bare tungsten(110), MoCl5 adsorbed on a full inhibitor layer of acetylacetone (enol) (bound by Hacac → C5H7O2* + ½ H2; 2.7 per nm²), A = 1.48 nm² per cell
functional: transition-state theory on r2SCAN+rVV10
remark: not checked against measurements; the inhibitors move aside, over an unknown barrier; with estimated vibrations
Arrhenius activation energy of molecular desorption (400 °C): 1.62 eV
log10 of the prefactor of molecular desorption in s⁻¹ (400 °C): 18.7
log10 of the rate constant of molecular desorption in s⁻¹ (250 °C): 3.0
log10 of the rate constant of molecular desorption in s⁻¹ (400 °C): 6.5
log10 of the rate constant of molecular desorption in s⁻¹ (550 °C): 8.7

pentatitanium trisilicide (P6$_{3}$/mcm), vacancy-mediated Au diffusion, replacing titanium, paired with a vacancy on the Ti sublattice, rich limits from elemental solids or vacancy formation energy falling to zero, secondary compounds ignored
functional: PBEsol on r2SCAN geometries
remark: the same calculation in r2SCAN missed its lab check; diffusion in real samples may be far faster
activation energy of diffusion with equilibrium vacancies (Ti-rich): 5.48 eV
activation energy of diffusion with equilibrium vacancies (Si-rich): 4.13 eV